EAM (force field) predicts that CsCl-type MgPd (Pm-3m) (remark: without LO-TO splitting) has a highest-frequency Γ mode without LO–TO splitting of 279 cm^-1. DFT-PBE gives orthorhombic Pt4PbBi2Sb (Pmm2) a DOS near E_F (about ±0.2 eV) of 0.453 states/eV per atom. DFT-PBE predicts that YPt2Ga2 (I4/mmm) has a volume of 18.4 Å³ per atom. DFT-PBEsol gives rhombohedral IrAu2CdZn4 (R-3m) a ρ_calc of 13.10 g/cm3, an average nearest-neighbour interatomic distance of 2.626 Å, a unit-cell edge length a of 4.396 Å, a c of 21.80 Å and a mean distance between the iridium site and the 8 closest atoms of 2.630 Å.